Calculated properties

cation-codoped polar orthorhombic ZrO2 containing Sr (3.12% of cation sites) and Mo (3.12% of cation sites) (zero external stress, single Zr30SrMoO64 SQS cell, concerted ferroelectric switching by O migration across the cation layers via Pbcm) was studied in r2SCAN (remark: not checked against measurements), where its switching barrier Eb equals 137.2 meV per formula unit, its energy of the polarization-reversed state with respect to the starting state, for a fixed dopant arrangement equals 0.1 meV per formula unit and its Ps along c (ΔP/2) equals 71.7 μC cm⁻². Within r2SCAN+rVV10, the etch step (*GeH)(*Si)2SiH + H(g) → (*GeH)(*Si)SiH2 + *Si• (H• breaking the Si-Si back bond) on (2×1)-reconstructed Si0.5Ge0.5(100) surface with each dimer atom terminated by one hydrogen atom (at a site with one Si that starts bonded to H at 1.49, Si at 2.35, Si at 2.36 and Ge at 2.46 Å, whose 2.36 Å bond breaks, 1.22 nm² cell) (remark: one random arrangement of the alloy) is found to have a ZPE correction to ΔE_rxn (product relative to separated reactants) of 0.19 eV. Within PBEsol, the solute Sb on the (111) surface of Cu (space group Fm-3m) (unreconstructed, with the B step (close-packed, with a triangular microfacet), on the vicinal (332) surface with terraces 11.7 Å wide, one Sb per 7.6 Å of step, with Sb in place of a top-layer Cu atom at the step's foot) is found to have a vertical distance above the unrelaxed step edge of -1.74 angstrom, a Δx from the unrelaxed step edge (+x towards the lower terrace) of 0.97 angstrom and a minimum Sb-Cu distance of 2.53 angstrom. Within optB88-vdW//rev-vdW-DF2, CH2CH2OH on PF3/Mo(110) at a precoverage of 3.6 PF3/nm² (lateral cell area: 1.12 nm²) (remark: the same calculation in rev-vdW-DF2 missed its lab check on clean surfaces) is found to have a formation energy w.r.t. CH4(g) + H2O(g) + H2(g) of 0.44 eV and a ΔE_ads relative to the clean surface (positive = weaker adsorption) of -0.44 eV. Within r2SCAN, an O atom (bonded to 1 Ga and 3 Zn; 2.59 Å from the defect) at interstitial H (charge +1; as a hydroxyl; nearest metals Zn at 2.3 Å, Zn at 2.4 Å, Ga at 2.6 Å, Zn at 2.7 Å and Zn at 3.1 Å) in a-GaZnO (Ga:Zn = 1:2) (remark: such values missed their lab check; a learned potential made the glass; includes a lasting rearrangement of the glass; the sign means little, as η is near 1) is found to have a NQCC C_Q for ¹⁷O of 2.61 MHz and a quadrupole asymmetry parameter η of 0.92. gaseous ZnEt(OSiMe3) (name: ethyl(trimethylsiloxo)zinc) was studied in binary-encounter-Bethe (BEB) theory on Hartree-Fock orbitals with an ωB97M-V threshold (remark: not checked against measurements), where its σ_ion (total, electron impact, 10 eV) equals 0.0600 Å². cubic BAs (space group F-43m) (uniaxial tension along [111] superimposed on a constant hydrostatic tensile stress of 2 GPa, other stress components relaxed, stress and strain relative to the hydrostatic state) was studied in RPBE, where its σ_true at 13.8% tensile strain equals 22.5 GPa, its σ_true at 15% tensile strain equals 22.4 GPa, its σ_true at 15.6% tensile strain equals 21.8 GPa, its σ_true at 16.2% tensile strain equals 21.3 GPa and its σ_true at 17.5% tensile strain equals 19.4 GPa. a cluster of 5 Nb atoms on the bare TiC(100) surface (lowest-energy structure found, unreacted with the surface) was studied in RPBE (remark: the same calculation in r2SCAN+rVV10 missed its lab check), where its per-atom dissociation energy of the supported cluster into isolated adatoms equals 0.94 eV, its E_(N−1) + E1 − EN (adsorbed clusters and isolated adatom) equals 0.83 eV, its energy per metal atom referenced to the bulk phase of the metal equals 1.18 eV and its mean adsorption energy per atom relative to free atoms (positive = exothermic) equals 5.21 eV. Within HSE06 on r2SCAN geometries, a Zn atom (bonded to 5 O; 2.70 Å from the defect) at interstitial H (charge -1; as a hydroxyl; nearest metals Ga at 2.3 Å, Zn at 2.4 Å, Ga at 2.5 Å, Ga at 2.5 Å and Zn at 2.7 Å) in a-GaZnO (Ga:Zn = 2:1) (remark: such values missed their lab check; a learned potential made the glass; metals trap two of the electrons; includes a lasting rearrangement of the glass) is found to have a QCC C_Q for Zn-67 of 33.9 MHz. Within harmonic transition-state theory on optB88-vdW//rev-vdW-DF2, the reaction Sc(N(CH3)2)2* → Sc(N(CH3)2)* + N(CH3)2* on Sc/Si-terminated ScSi(010) (axes c < a < b) (remark: the same calculation in rev-vdW-DF2 missed its lab check on barriers; the saddle has no imaginary mode on a rigid slab) is found to have a lg(k_fwd/s⁻¹) at 200 °C of 1.5, a lg(k_fwd/s⁻¹) at 300 °C of 3.6, a lg(k_fwd/s⁻¹) at 400 °C of 5.1 and a log10 of the reverse rate coefficient in s⁻¹ per surface site at 300 °C, for unit coverages of the reacting species of 10.9. An In atom (with a share of the trapped electrons; neighbours O at 2.12, 2.23, 2.36 and 2.37 Å; nearest metal Zn at 2.66 Å; 3.88 Å from the defect) at an O vacancy with one H 6.0 Å away (charge -1; as H on metal; the missing O was bonded to 1 In and 2 Ga; the metals nearest to the vacant site are In at 2.0 Å, Zn at 2.3 Å, Ga at 2.5 Å, Ga at 3.0 Å and In at 3.1 Å) in amorphous In-Ga-Zn-O (In:Ga:Zn = 2:3:1) was studied in r2SCAN ΔSCF (remark: not checked against measurements; a learned potential made the glass; it may ionize in a larger cell; metals trap two of the electrons, and in HSE06 such forms are almost never as stable as charge +1; without the cell's charged background, about 0.2 eV higher per unit of positive charge), where its EB(In 3d) − ⟨EB(In 3d, defect-free film)⟩ equals -0.34 eV. A C atom (bonded to 3 H and C; one of 2 alike) of intact adsorbed ZnEt2 on (10-10)-oriented β-Si3N4 with surface concentrations of 4.5 × 10¹⁴ NH2/cm² and 4.5 × 10¹⁴ NH/cm² (coverage 0.76 × 10¹⁴ cm⁻²) was studied in r2SCAN ΔSCF on r2SCAN+rVV10 geometries (remark: not checked against measurements), where its carbon 1s binding-energy shift relative to gas-phase Zn(C2H5)2 C bonded to 3 H and C equals -1.74 eV, its initial-state part of the C 1s shift (relative to C bonded to 3 H and C in gaseous ZnEt2) equals -0.64 eV and its screening contribution to the C 1s CLS vs. C bonded to 3 H and C in gas-phase diethylzinc equals -1.10 eV.